Computed values

r2SCAN+U run on MgNiTeO6 (P-31c) finished: magnetization M = 0.00 μB/atom
DFT-r2SCAN run on Ga3Al (Cm) finished: magnetization M = 0.00 μB/atom
r2SCAN+rVV10 run on AsCl3 (P212121) finished: magnetization M = 0.00 μB/atom
r2SCAN+rVV10 run on lithium copper hafnium telluride LiCu3HfTe4 (P-43m) finished: magnetization M = 0.00 μB/atom